DFT results

Compound  Symmetry  Theory  Result
BrH$_2$I$_3$Pr$_2$  P3m1  r2SCAN+rVV10  electron mass (in the ab plane) 1.4 m_e; electron mass (along c) 0.76 m_e
SiYZn  P6$_3$/mmc  DFT-r2SCAN  nearest neighbours (Zn–Si) 2.38 Å; nearest neighbours (Y–Zn) 3.03 Å; nearest neighbours (Y–Si) 3.06 Å
CdHRb$_2$Sb  P2$_1$/m  r2SCAN+rVV10  hole mass (along b) 1.0 m_e; hole mass (along c) 2.4 m_e; hole mass (normal to the bc plane) 38 m_e
Ba$_2$NSnZn  P2$_1$/m  r2SCAN+rVV10  electrons per atom (filled shells, Sn 5p) 3.8; band centre from the Fermi level (filled shells, Sn 5p) -1.09 eV; electrons per atom (filled shells, N 2p) 4.7; band centre from the Fermi level (filled shells, N 2p) -1.65 eV
Fe$_2$TbZn$_{20}$  Fd$\bar{3}$m  DFT-r2SCAN  field gradient Vzz (Tb) 0.00 ×10²¹ V/m²; field gradient Vzz (Fe) -4.76 ×10²¹ V/m²; field gradient's asymmetry (Fe) 0.00
Si$_4$Ta$_3$Zr$_2$  P2$_1$/c  DFT-r2SCAN  interband ε2 (3 eV) 13; interband ε2 (5 eV) 11
PbPdY  P$\bar{6}$2m  DFT-r2SCAN  formation energy -0.81 eV per atom
AuBaPdSb$_2$  P2$_1$/m  r2SCAN+rVV10  unscreened plasma energy of free electrons 3.83 eV; least unscreened plasma energy over polarisations 2.83 eV; lowest plasmon 11.85 eV; plasmonic quality −ε1/ε2 at 633 nm 0.01; sunlight absorbed by an opaque piece 44 %; daylight through a 10 nm film 38 %
BiF$_3$  P$\bar{3}$c1  DFT-r2SCAN  field gradient Vzz (Bi) 6.86 ×10²¹ V/m²; field gradient's asymmetry (Bi) 0.65; quadrupole coupling size (Bi) 70.0 MHz; highest NQR line (Bi) 11.2 MHz
COS$_2$Sc$_4$  P2/m  DFT-r2SCAN  mean Bader charge (Sc) 1.70 e; mean Bader charge (C) -2.29 e; mean Bader charge (O) -1.55 e; mean Bader charge (S) -1.48 e
CaCrLi$_2$O$_4$  I$\bar{4}$2m  r2SCAN+U  mean electron effective mass 20.00 electron masses
CaIr4Si2  P42/mnm  DFT-r2SCAN  plasma frequency 3.22 eV; rms Fermi velocity 3.58 ×10⁵ m/s; resistivity times mean free path 19.0 ×10⁻¹⁶ Ω m²; lowest plasma frequency 2.75 eV; highest plasma frequency 3.99 eV; resistivity times mean free path along best axis 12.6 ×10⁻¹⁶ Ω m²